Simulation summary

- LaNiSnGe (Cmcm): revTPSS electronic DOS in a window of about ±0.4 eV centered on the Fermi energy 0.435 states/eV per atom
- ZnSiPSb (Cc): HSE06 formation energy per atom -0.17 eV/atom
- AgRuRh2Co2 (Pm), (2+2) SL: LDA (remark: doubtful: it includes the strain energy of another functional's geometry) formation energy per atom 0.24 eV/atom
- V2RuPt (Pmmm), (4+4) SL: PBEsol calculated VBM–CBM gap 0.00 eV
- MgZnC (F-43m), (1+1) SL: RPA@r²SCAN (remark: doubtful: it includes the strain energy of another functional's geometry) formation energy per atom 0.23 eV/atom
- GaP (P42/mnm): HSE06 ρ 3.883 g/cm3, mean NN distance 2.349 Å, cell length a 6.673 Å, lattice parameter c 3.868 Å, mean Ga–neighbor distance (4 nearest neighbors) 2.372 Å [lab value: GaP (zinc blende, F-43m): density = 4.138 g/cm³]
- BaZrAs2 (P63/mmc): rSCAN electronic DOS in a window of about ±0.4 eV centered on the Fermi energy 0.178 states/eV per atom
- ScCuSi (P63/mmc): rSCAN electronic DOS in a window of about ±0.4 eV centered on the Fermi energy 0.423 states/eV per atom
- NiSnBiSb (Pm), (1+1) SL: r2SCAN formation energy per atom 0.19 eV/atom
- BaSrCaMgCd2Sb2As2 (Cm), 1 + 1 superlattice: MACE-MPA-0 (machine-learned potential) formation energy per atom -0.77 eV/atom
- HfScNb2 (Cmm2): PET-OMat-S (machine-learned potential) V/N 20.7 A^3/atom
- Bi2VSbO8 (P2/c), (2+2) SL: PBEsol electron effective mass m* 1.42 m0
- TiCo2AsP (P3m1), 1 + 1 superlattice: SevenNet-l3i5 (machine-learned potential) G_H 39.79 GPa, Hill-averaged Young's modulus 110.0 GPa, ω_max(Γ) of the simulation cell 387.5 cm^-1, Poisson's ratio ν_H in the Hill approximation 0.383, aggregate compressional wave velocity V_P 5.695 km s⁻¹, transverse sound velocity v_t of the polycrystalline aggregate 2.481 km s⁻¹
- Zr3CuAuIn (P4/mmm), (1+1) SL: r2SCAN electronic DOS in a window of about ±0.4 eV centered on the Fermi energy 0.875 states/eV per atom
- CsGdSeS (P2/c), (2+2) SL: HSE06 net magnetization 1.75 μ_B/atom
- LaAuInGa2 (Imm2): r²SCAN+SOC electronic DOS in a window of about ±0.4 eV centered on the Fermi energy 0.288 states/eV per atom
- Ca2Ni3CuSiGe (P3m1), 2 + 2 superlattice: r2SCAN ρ 5.040 g/cm3, mean NN distance 2.472 Å, cell length a 4.028 Å, lattice parameter c 19.71 Å, mean Si–neighbor distance (6 nearest neighbors) 2.359 Å, mean Ge–neighbor distance (6 nearest neighbors) 2.366 Å
- Fe6ScAlN (P4/mmm), (2+2) SL: PBEsol V/N 11.2 A^3/atom
- Fe3CuSb4Te4 (Pm): HISS (remark: not the ground state) largest on-site spin moment 2.892 Bohr magnetons
- Ir2Rh4Al3Ga3 (Pmmm), (1+1) SL: PBEsol bulk modulus B 225 GPa
- ZrGeO4 (I41/amd): MACE-MPA-0 (machine-learned potential) G_H 76.68 GPa, Hill-averaged Young's modulus 202.6 GPa, c11 321.0 GPa, c12 69.31 GPa, c13 135.8 GPa, c33 407.3 GPa
- Pb3SnO (Pm-3m): HISS electronic DOS in a window of about ±0.4 eV centered on the Fermi energy 0.254 states/eV per atom, ω_max(Γ) of the simulation cell 75.88 cm^-1
- YTaN2 (P63/mmc): r²SCAN+rVV10 calculated VBM–CBM gap 0.00 eV
- Sc3BiS2 (Immm): SevenNet-l3i5 (machine-learned potential) V/N 20.7 A^3/atom
- YSiGe (P6/mmm), (3+3) SL: HSE06 V/N 20.4 A^3/atom
- Ta3FeNi (Cmme), (2+2) SL: PBEsol formation energy per atom -0.09 eV/atom
- Hf3Ti3Al2 (P21/m), (2+2) SL: PBEsol formation energy per atom -0.21 eV/atom
- YZnAsO (P4/nmm): LDA+U V/N 16.2 A^3/atom
- Hf2Zr2RuRh3 (Amm2), (1+1) SL: r2SCAN ρ 11.15 g/cm3, mean NN distance 2.703 Å, cell length a 4.438 Å, b-axis lattice constant 3.248 Å, lattice parameter c 19.61 Å, mean Zr–neighbor distance (5 nearest neighbors) 2.747 Å
- HfSSe, sheet, two layers, turned 180°, Se over S: LDA (VWN) calculated E_g^dir 1.413 eV
- HfTiPd6 (P4/mmm), (1+1) SL: PBEsol bulk modulus B 206 GPa
- PdCuSe4 (P2/m): PBEsol V/N 19.1 A^3/atom